{"formula": "Ti substituting for Si at the coincidence interface of tetragonal MoSi2(110) with β-Si3N4(0001)", "case": "areal solute density 1/0.53 nm⁻², commensurate 3:1 surface cells, θ = 29.9°, ε(Si3N4) = 3.1%, 2.8%", "xc": "r2SCAN", "remark": "not checked against measurements; an idealized interface, with no sites tried inside the Si3N4", "segregation energy from a substitutional site in bulk MoSi2 (negative if bound) (most stable site) [eV]": -1.79}